First-principles data

Within r2SCAN, a Zn atom (bonded to 3 O at 1.88 Å) in low-density amorphous InGaZnO4 (4.75 g/cm³) (defect-free, quenched sample 1) (remark: such values missed their lab check; a learned potential made the glass) is found to have a ⁶⁷Zn quadrupole coupling constant (C_Q) of 54.1 MHz and an asymmetry η_Q of the quadrupole coupling tensor of 0.08.

A Zn atom (bonded to 5 O; 3.14 Å from the defect) at interstitial H (charge +1; as a hydroxyl; nearest metals Ga at 2.5 Å, Zn at 2.6 Å, In at 2.8 Å, In at 2.8 Å and In at 3.0 Å) in amorphous In-Ga-Zn-O (In:Ga:Zn = 2:2:1) was studied in LAK on r2SCAN geometries (remark: such values missed their lab check; a learned potential made the glass), where its ⁶⁷Zn quadrupole coupling constant (C_Q) equals 8.8 MHz.

Within HSE06 on r2SCAN geometries, a Zn atom (bonded to 4 O; 3.70 Å from the defect) at an O vacancy (charge +2; the missing O was bonded to 1 In, 1 Ga and 2 Zn; nearest metals In at 2.3 Å, Zn at 2.4 Å, Zn at 2.5 Å, Ga at 3.1 Å and Zn at 3.2 Å) in amorphous In-Ga-Zn-O (In:Ga:Zn = 4:1:1) (remark: such values missed their lab check; a learned potential made the glass; includes a lasting rearrangement of the glass) is found to have a ⁶⁷Zn quadrupole coupling constant (C_Q) of 9.3 MHz.

Within HSE06 on r2SCAN geometries, a Zn atom (bonded to 5 O; 3.31 Å from the defect) at interstitial H (charge -1; as a hydroxyl; nearest metals Zn at 2.3 Å, In at 2.6 Å, Ga at 2.7 Å, In at 2.8 Å and Ga at 2.8 Å) in amorphous In-Ga-Zn-O (In:Ga:Zn = 1:1:4) (remark: such values missed their lab check; a learned potential made the glass; it may ionize in a larger cell; metals trap two of the electrons, and in HSE06 such forms are almost never as stable as charge +1) is found to have a ⁶⁷Zn quadrupole coupling constant (C_Q) of -17.2 MHz.

Within LAK on r2SCAN geometries, a Zn atom (bonded to 4 O; 3.34 Å from the defect) at an O vacancy (charge +2; the missing O was bonded to 1 In and 2 Ga; nearest metals In at 2.0 Å, Ga at 2.6 Å, Ga at 2.7 Å, Zn at 3.1 Å and Zn at 3.3 Å) in amorphous In-Ga-Zn-O (In:Ga:Zn = 2:1:1) (remark: such values missed their lab check; a learned potential made the glass) is found to have a ⁶⁷Zn quadrupole coupling constant (C_Q) of -33.4 MHz.

A Zn atom (bonded to 4 O; 3.86 Å from the defect) at interstitial H (charge -1; as H on metal; nearest metals In at 1.8 Å, Zn at 2.3 Å, Zn at 2.6 Å, Zn at 2.7 Å and In at 3.2 Å) in amorphous In-Zn-O with In:Zn = 1:1 was studied in LAK on r2SCAN geometries (remark: such values missed their lab check; a learned potential made the glass; usually not the lowest form at this charge), where its ⁶⁷Zn quadrupole coupling constant (C_Q) equals 39.4 MHz.

Within r2SCAN with semicore states, a Zn atom (bonded to 4 O at 1.96 to 2.03 Å) in amorphous In-Ga-Zn-O (In:Ga:Zn = 1:3:6) (defect-free, quenched sample 3) (remark: such values missed their lab check; a learned potential made the glass) is found to have a ⁶⁷Zn quadrupole coupling constant (C_Q) of 20.2 MHz.

A Zn atom (bonded to 4 O; 3.55 Å from the defect) at an O vacancy holding one H (charge +1; as H on metal; the missing O was bonded to 1 In and 3 Zn; nearest metals Zn at 1.9 Å, Zn at 2.0 Å, In at 2.3 Å, Zn at 2.4 Å and Zn at 3.1 Å) in amorphous In-Zn oxide (In:Zn = 1:3) was studied in HSE06 on r2SCAN geometries (remark: such values missed their lab check; a learned potential made the glass; the sign means little, as η is near 1), where its ⁶⁷Zn quadrupole coupling constant (C_Q) equals -22.5 MHz.

Within HSE06 on r2SCAN geometries, a Zn atom (bonded to 5 O at 2.01 to 2.19 Å) in amorphous In-Ga-Zn oxide (In:Ga:Zn = 1:3:2) (defect-free, quenched sample 5) (remark: such values missed their lab check; a learned potential made the glass) is found to have a ⁶⁷Zn quadrupole coupling constant (C_Q) of -18.7 MHz.

Within r2SCAN, a Zn atom (bonded to 4 O; 3.30 Å from the defect) at an O vacancy holding one H (charge -1; as H on metal; the missing O was bonded to 2 Ga and 1 Zn; nearest metals Ga at 1.7 Å, Zn at 1.8 Å, Ga at 2.5 Å, Zn at 3.1 Å and Zn at 3.3 Å) in amorphous Ga-Zn oxide (Ga:Zn = 1:5) (remark: such values missed their lab check; a learned potential made the glass; metals trap two of the electrons, and in HSE06 such forms are almost never as stable as charge +1) is found to have a ⁶⁷Zn quadrupole coupling constant (C_Q) of -9.8 MHz and an asymmetry η_Q of the quadrupole coupling tensor of 0.42.

Within r2SCAN with semicore states, a Zn atom (bonded to 4 O at 1.88 to 2.14 Å) in amorphous In-Ga-Zn-O (In:Ga:Zn = 1:1:2) (defect-free, quenched sample 2) (remark: such values missed their lab check; a learned potential made the glass; the sign means little, as η is near 1) is found to have a ⁶⁷Zn quadrupole coupling constant (C_Q) of 25.3 MHz.

A Zn atom (bonded to 4 O; 3.65 Å from the defect) at an O vacancy (charge +2; the missing O was bonded to 3 In; nearest metals In at 2.1 Å, In at 2.3 Å, In at 2.9 Å, Zn at 2.9 Å and Zn at 3.1 Å) in amorphous In-Zn-O with In:Zn = 1:5 was studied in LAK on r2SCAN geometries (remark: such values missed their lab check; a learned potential made the glass; includes a lasting rearrangement of the glass; the sign means little, as η is near 1), where its ⁶⁷Zn quadrupole coupling constant (C_Q) equals 22.4 MHz.

Within LAK on r2SCAN geometries, a Zn atom (bonded to 5 O; to 6 O without the defect; 2.55 Å from the defect) at interstitial H (charge -1; as H on metal; nearest metals Zn at 1.6 Å, In at 2.1 Å, Zn at 2.6 Å, Zn at 2.7 Å and Zn at 3.1 Å) in amorphous In-Ga-Zn oxide (In:Ga:Zn = 3:1:2) (remark: such values missed their lab check; a learned potential made the glass; usually not the lowest form at this charge) is found to have a ⁶⁷Zn quadrupole coupling constant (C_Q) of 20.4 MHz.

A Zn atom (bonded to 4 O at 1.88 to 2.09 Å) in amorphous In-Ga-Zn-O (In:Ga:Zn = 1:2:1) (defect-free, quenched sample 2) was studied in HSE06 on r2SCAN geometries (remark: such values missed their lab check; a learned potential made the glass), where its ⁶⁷Zn quadrupole coupling constant (C_Q) equals 24.1 MHz.

A Zn atom (bonded to 4 O; to 5 O without the defect; 3.00 Å from the defect) at an O vacancy holding two H (charge 0; as two H on metals; the missing O was bonded to 1 Ga and 3 Zn; nearest metals Zn at 1.6 Å, Ga at 1.9 Å, Zn at 1.9 Å, Zn at 3.0 Å and Zn at 3.2 Å) in amorphous Ga-Zn-O with Ga:Zn = 1:2 was studied in HSE06 on r2SCAN geometries (remark: such values missed their lab check; a learned potential made the glass; the sign means little, as η is near 1), where its ⁶⁷Zn quadrupole coupling constant (C_Q) equals -23.7 MHz.

Within LAK on r2SCAN geometries, a Zn atom (neighbours O at 1.92, 2.01, 2.05, 2.12 and 2.32 Å; nearest metal Zn at 3.03 Å; 2.64 Å from the defect) at interstitial H (charge +1; as a hydroxyl; nearest metals Zn at 2.3 Å, Zn at 2.6 Å, Zn at 2.7 Å, In at 2.8 Å and In at 2.8 Å) in amorphous In-Ga-Zn-O (In:Ga:Zn = 4:2:3) (remark: such values missed their lab check; a learned potential made the glass) is found to have a ⁶⁷Zn quadrupole coupling constant (C_Q) of 41.8 MHz and an asymmetry η_Q of the quadrupole coupling tensor of 0.46.

A Zn atom (bonded to 4 O at 1.88 to 2.09 Å) in amorphous In-Ga-Zn-O (In:Ga:Zn = 3:1:1) (defect-free, quenched sample 1) was studied in LAK on r2SCAN geometries (remark: such values missed their lab check; a learned potential made the glass), where its ⁶⁷Zn quadrupole coupling constant (C_Q) equals 21.6 MHz.

A Zn atom (bonded to 4 O; to 5 O without the defect; 3.48 Å from the defect) at an O vacancy (charge 0; the missing O was bonded to 2 In and 2 Zn; nearest metals Zn at 1.7 Å, In at 1.8 Å, In at 2.1 Å, Zn at 2.9 Å and Zn at 3.5 Å) in amorphous In-Zn-O with In:Zn = 1:2 was studied in LAK on r2SCAN geometries (remark: such values missed their lab check; a learned potential made the glass; it may ionize in a larger cell), where its ⁶⁷Zn quadrupole coupling constant (C_Q) equals -17.8 MHz.

Within r2SCAN, a Zn atom (bonded to 5 O; 3.98 Å from the defect) at an O vacancy (charge +2; the missing O was bonded to 2 In and 2 Zn; nearest metals Zn at 2.3 Å, In at 2.4 Å, Zn at 2.5 Å, In at 2.6 Å and Zn at 3.0 Å) in amorphous In-Ga-Zn oxide (In:Ga:Zn = 5:1:6) (remark: such values missed their lab check; a learned potential made the glass) is found to have a ⁶⁷Zn quadrupole coupling constant (C_Q) of -17.3 MHz and an asymmetry η_Q of the quadrupole coupling tensor of 0.29.

Within LAK on r2SCAN geometries, a Zn atom (bonded to 5 O at 1.93 to 2.15 Å) in amorphous Ga-Zn-O with Ga:Zn = 2:1 (defect-free, quenched sample 2) (remark: such values missed their lab check; a learned potential made the glass) is found to have a ⁶⁷Zn quadrupole coupling constant (C_Q) of 26.5 MHz.